First-principles data

CsRbIn2Br6 (space group Cm); DFT-HSE06 (remark: doubtful: it includes the strain energy of another functional's geometry); mixing energy relative to CsInBr$_{3}$ and RbInBr$_{3}$ in the Imm2 structure: 0.701 meV/atom